First-principles data

We ran r2SCAN meta-GGA on K2UO3S (space group Immm) and found that its energy spacing of the two uppermost valence bands is 0.00 eV.

We ran r2SCAN meta-GGA on GaTaO4 (space group Pbcn) and found that its energy spacing of the two uppermost valence bands is 0.00 eV.

We ran r2SCAN+rVV10 on C10H18OS4 (space group P21) and found that its energy spacing of the two uppermost valence bands is 0.00 eV.

We ran r2SCAN+rVV10 on C4H14N2O7S2Zn (space group P-1, No. 2) and found that its energy spacing of the two uppermost valence bands is 0.00 eV.

We ran r2SCAN+rVV10 on Cs3Ho2YS6 (space group C2/m) and found that its energy spacing of the two uppermost valence bands is 0.00 eV.

We ran r2SCAN meta-GGA on HfSi2O6 (space group C2/c, No. 15) and found that its energy spacing of the two uppermost valence bands is 0.00 eV.

When Rb3TeO4F (space group P-43m, No. 215) is calculated with r2SCAN meta-GGA, the energy spacing of the two uppermost valence bands is 0.00 eV.

We ran r2SCAN meta-GGA on MgNbOsAl (space group F-43m) and found that its energy spacing of the two uppermost valence bands is 0.00 eV.

When Cs3Rb2NaCl6 (space group C2/m, No. 12) is calculated with r2SCAN+rVV10, the energy spacing of the two uppermost valence bands is 0.00 eV.

We ran r2SCAN meta-GGA on RbCuZnS2 (space group Cmme, No. 67) and found that its energy spacing of the two uppermost valence bands is 0.28 eV.

We ran r2SCAN meta-GGA on normal spinel magnesium orthostannate (space group Fd-3m, No. 227) and found that its energy spacing of the two uppermost valence bands is 0.00 eV.

We ran r2SCAN+rVV10 on Tl2TiCl5F (space group I4mm, No. 107) and found that its energy spacing of the two uppermost valence bands is 0.30 eV.

We ran r2SCAN+rVV10 on TlP2 (space group P2_1/c, No. 14) and found that its energy spacing of the two uppermost valence bands is 0.16 eV.

When ilmenite-type lithium tantalate (space group R-3, No. 148) is calculated with r2SCAN meta-GGA, the energy spacing of the two uppermost valence bands is 0.08 eV.

We ran r2SCAN+rVV10 on LaInGeSe4 (space group P2_1, No. 4) and found that its energy spacing of the two uppermost valence bands is 0.08 eV.

When calcium lanthanum sulfide (space group Pnma, No. 62) is calculated with r2SCAN+rVV10, the energy spacing of the two uppermost valence bands is 0.00 eV.

We ran r2SCAN meta-GGA on KTlSiF6 (space group P312) and found that its energy spacing of the two uppermost valence bands is 0.70 eV.

We ran r2SCAN meta-GGA on CdReO4I (space group C2/m, No. 12) and found that its energy spacing of the two uppermost valence bands is 0.42 eV.

We ran r2SCAN meta-GGA on Cs3Tm(PO4)2 (space group P-3m1, No. 164) and found that its energy spacing of the two uppermost valence bands is 0.00 eV.

We ran r2SCAN meta-GGA on LiAg2CuCl4 (space group Pmn2_1, No. 31) and found that its energy spacing of the two uppermost valence bands is 0.00 eV.

We ran r2SCAN meta-GGA on CsCuTc2O8 (space group P-3, No. 147) and found that its energy spacing of the two uppermost valence bands is 0.04 eV.

We ran r2SCAN+rVV10 on CsH2I (space group Pmmn, No. 59) and found that its energy spacing of the two uppermost valence bands is 0.00 eV.

When SrLa4ON4 (space group I4/m, No. 87) is calculated with r2SCAN meta-GGA, the energy spacing of the two uppermost valence bands is 0.01 eV.

We ran r2SCAN+rVV10 on Ba3P2O2S6 (space group P-3m1, No. 164) and found that its energy spacing of the two uppermost valence bands is 0.28 eV.

When Sr2CeZrO6 (space group P2_1/c, No. 14) is calculated with r2SCAN meta-GGA, the energy spacing of the two uppermost valence bands is 0.00 eV.

We ran r2SCAN+rVV10 on C12H16N2O4 (space group P-1) and found that its energy spacing of the two uppermost valence bands is 0.08 eV.

We ran r2SCAN meta-GGA on Ba4Bi2O9 (space group P-1, No. 2) and found that its energy spacing of the two uppermost valence bands is 0.05 eV.

We ran r2SCAN+rVV10 on C10H20N2NiS4 (space group P2_1/c, No. 14) and found that its energy spacing of the two uppermost valence bands is 0.00 eV.

When Rb4Cu2BiAs (space group Amm2) is calculated with r2SCAN+rVV10, the energy spacing of the two uppermost valence bands is 0.15 eV.

We ran r2SCAN meta-GGA on Hg3GeS2F6 (space group C2/m, No. 12) and found that its energy spacing of the two uppermost valence bands is 0.12 eV.

When SrAl2SiO6 (space group C2/c, No. 15) is calculated with r2SCAN meta-GGA, the energy spacing of the two uppermost valence bands is 0.24 eV.

When Rb3CeTb3Se8 (space group R-3m, No. 166) is calculated with r2SCAN+rVV10, the energy spacing of the two uppermost valence bands is 0.00 eV.